Calculated properties

Crystal; Symmetry; System; Functional; Remark; Result
Ca-Pd-Cu-Al compound Ca2PdCuAl4; Amm2; (010) facet, 4.2 Å thick; HSE; doubtful: it includes the strain energy of another functional's geometry; surface energy per unit area 1.1 J/m2
potassium silver zirconium sulfide (KAg3ZrS4); P-43m; -; r²SCAN; -; CBM effective mass 0.34 m₀
HCdOF; Pmn21; (010) surface, 11.0 Å film; r²SCAN; -; CBM depth below vacuum 4.4 eV
Ga6AlPAs6; R3m; neutral Ga vacancy (site 6 of 6), 42-atom cell, from the pure elements; r²SCAN; doubtful; E_f 3.7 eV
Ca-Mg-Cu compound CaMg2Cu4; I4/mmm; neutral calcium vacancy, 28 atoms per supercell; TASK; -; electronic DOS in a window of about ±0.4 eV centered on the Fermi energy 0.312 states/eV per atom
bismuth aluminum oxide (BiAlO3); Pcca; (001) facet, 19.6 Å thick; SOGGA; -; ionization energy 5.4 eV
lanthanum iridium boride (LaIr4B4); P4_2/n; neutral iridium vacancy, 36 atoms per supercell; HSE; -; electronic DOS in a window of about ±0.4 eV centered on the Fermi energy 0.249 states/eV per atom
manganese phosphide (Mn3P); -; (001) slab, t ≈ 9 Å, outermost Mn atoms replaced with V; PBEsol+DMFT; -; "maximum long-time d-shell magnetic moment in the paramagnetic phase 2.238 μB; largest instantaneous d-electron local moment 2.785 μB"
hafnium tantalum niobium carbide (Hf2Ta3Nb2C7); I4mm; substitutional nitrogen on the carbon site (site 6 of 7), 7.14% N substitution; GGA-PBEsol; -; electronic DOS in a window of about ±0.4 eV centered on the Fermi energy 0.299 states/eV per atom
Ga5NP4; I-4; -; HSE; -; calculated VBM–CBM gap 2.3 eV
(100) Ga5P4Sb surface; I-4; 17.6 Å thick; HSE; -; ionization energy 5.0 eV
Pt3Te8; R-3; neutral H interstitial, 33-atom cell; r²SCAN; -; electronic DOS in a window of about ±0.4 eV centered on the Fermi energy 0.424 states/eV per atom
1T-stannic sulfide; -; substitutional ruthenium on the tin site, 1 in every 9 substituted; LMBJ; -; "total magnetic moment per cell 2 μB; maximum local spin moment 1.320 μB"
cadmium tin bromide (Cd2SnBr6); C2/m; 2D sheet, 1 layer thick; PET-MAD-S 1.6+D3(BJ) (machine-learned potential); -; cleaving energy 0.2 J/m2
Li10Ga2SeS7; Pm; two widely spaced dopants; DFT-LDA; doubtful: it includes the strain energy of another functional's geometry; energy of the pair relative to the two isolated defects -0.007 eV
La4MnOSe6; P6_3mc; -; HSE; doubtful: it includes the strain energy of another functional's geometry; heat of formation -2.3 eV atom⁻¹
Zr-Ta-Nb compound ZrTa8Nb2; -; (001) slab, film thickness ~7 Å, plane indexed on the ordered lattice, Hf replacing the outermost Ta atoms; HSE; -; electronic DOS in a window of about ±0.2 eV centered on the Fermi energy 0.874 states/eV per atom
indium tin telluride (InSn2Te3); P-3m1; (11-20) facet, 6.6 Å thick; HSE; doubtful; electronic DOS in a window of about ±0.2 eV centered on the Fermi energy 0.309 states/eV per atom
niobium titanium silicide (NbTi5Si6); Immm; -; HSE; -; electronic DOS in a window of about ±0.4 eV centered on the Fermi energy 0.418 states/eV per atom
Cd-Hf-Bi compound CdHfBi; Fmmm; -; r²SCAN; -; electronic DOS in a window of about ±0.4 eV centered on the Fermi energy 0.453 states/eV per atom
yttrium scandium indium selenide (Y2ScIn3Se6); C2/m; (010) facet, 12.0 Å thick; HISS; -; CBM depth below vacuum 2.9 eV
Zr6SiSb2; P-62m; -; PET-MAD-S 1.6 (machine-learned potential); -; V/N 22 Å³ per atom
cadmium zinc sulfide (CdZnS2); Pmn2_1; (110) facet, 6.8 Å thick; r²SCAN; -; calculated direct band gap 2.367 eV
Mg-Zr-Ir compound Mg3ZrIr4; P4/mmm; neutral magnesium-on-iridium antisite, 32-atom supercell, elemental reference states; GAM; doubtful: it includes the strain energy of another functional's geometry; E_f 0.9 eV